Computed values

formula & case & functional & remark & result \\
\hline
gas-phase formation of PtF5I and HF from PtF6 and HI by protonolysis & - & PW6B95-D3(BJ)//ωB97X-D3(BJ) & the same calculation in ωB97M-V missed its lab check on transition metals' reaction enthalpies; strong spin-orbit coupling is left out & reaction enthalpy at 298 K -196.8 kJ/mol \\
gas-phase reaction Mo(MeCp)(CO)(NO) + Si(OH)3(Si(OH)3) → Mo(Si(OH)3)2(MeCp)(CO)(NO) & second reactant: a molecular model of an oxygen vacancy, which is an Si-Si bond; surface modeled: silica & PW6B95-D3(BJ)//ωB97X-D3(BJ) & not checked against measurements & reaction enthalpy at 298 K -198.7 kJ/mol \\
vapor-phase conversion of ReCl5 and BH3 into ReHCl4 and BH2Cl by exchange of ligands & - & ωB97M-V//ωB97X-D3(BJ) & not checked against measurements; strong spin-orbit coupling is left out & reaction enthalpy at 298 K -44.2 kJ/mol; Gibbs energy of reaction at 100 °C and 1 bar -56.4 kJ/mol; Gibbs energy of reaction at 200 °C and 1 bar -59.4 kJ/mol; Gibbs energy of reaction at 300 °C and 1 bar -62.3 kJ/mol; Gibbs energy of reaction at 400 °C and 1 bar -65.2 kJ/mol \\
gas-phase insertion reaction of GeH2 with SiBr4 giving GeH2BrSiBr3 & - & CCSD(T)//ωB97X-D3(BJ) & - & reaction enthalpy at 298 K -177.2 kJ/mol \\
the gas-phase oxidative addition Ir(Me-amd)(CO)2 + CH4 → IrH(Me-amd)(CH3)(CO)2 & Me-amd: N,N'-dimethylacetamidinate & PBE0-D3(BJ)//ωB97X-D3(BJ) & the same calculation in ωB97M-V missed its lab check on transition metals' reaction enthalpies & reaction enthalpy at 298 K 43.0 kJ/mol \\
gas-phase formation of Sn(CH3)3I and CH4 from Sn(CH3)4 and HI by protonolysis & - & PBE0-D3(BJ)//ωB97X-D3(BJ) & - & reaction enthalpy at 298 K -149.0 kJ/mol \\
vapor-phase conversion of Co(CH2CHCH2)(CO)3 and Al(CH3)3 into Co(CH3)(CO)3 and Al(CH2CHCH2)(CH3)2 by exchange of ligands & - & r²SCAN-D4//ωB97X-D3(BJ) & not checked against measurements & reaction enthalpy at 298 K 120.3 kJ/mol \\
the gas-phase reaction Ru(EtCp)(dmpd) + Si(NH2)4 → Ru(dmpd)(NH2) + Si(NH2)3(cyclo[C(CH2CH3)CHCHCHCH]) & second reactant: a molecular model of an amino group; surface modeled: silicon nitride; dmpd: 2,4-dimethylpentadienyl & PBE0-D3(BJ)//ωB97X-D3(BJ) & not checked against measurements & reaction enthalpy at 298 K 296.6 kJ/mol \\
gas-phase oxidative addition Ru(dmbd)(CO)2 + CH3OH → RuH(CH3O)(dmbd)(CO)2 & dmbd: 2,3-dimethylbutadiene & r²SCAN-D4//ωB97X-D3(BJ) & the same calculation in ωB97M-V missed its lab check on transition metals' reaction enthalpies; a species has a lower, rearranged form & reaction enthalpy at 298 K -11.3 kJ/mol \\
gas-phase abstraction Rh(MeCp)(chd) + O → Rh(cyclo[CH2CHCHCHCHCH])(MeCp) + OH & chd: 1,3-cyclohexadiene & ωB97M-V//ωB97X-D3(BJ) & this method missed its lab check on transition metals' reaction enthalpies & reaction enthalpy at 298 K -91.5 kJ/mol; Gibbs energy of reaction at 100 °C and 1 bar -105.3 kJ/mol; Gibbs energy of reaction at 200 °C and 1 bar -109.1 kJ/mol; Gibbs energy of reaction at 300 °C and 1 bar -112.9 kJ/mol; Gibbs energy of reaction at 400 °C and 1 bar -116.8 kJ/mol \\
the gas-phase abstraction Nb(CH3)3Cl2 + H → Nb(CH2)(CH3)2Cl2 + H2 & - & r²SCAN-D4//ωB97X-D3(BJ) & the same calculation in ωB97M-V missed its lab check on transition metals' reaction enthalpies; a species has a lower, rearranged form & reaction enthalpy at 298 K -43.0 kJ/mol \\
gas-phase reaction of Ru(dmbd)(CO)2 with HF yielding RuH(dmbd)F(CO)2 via oxidative addition & dmbd: 2,3-dimethylbutadiene & PW6B95-D3(BJ)//ωB97X-D3(BJ) & the same calculation in ωB97M-V missed its lab check on transition metals' reaction enthalpies & reaction enthalpy at 298 K -31.0 kJ/mol \\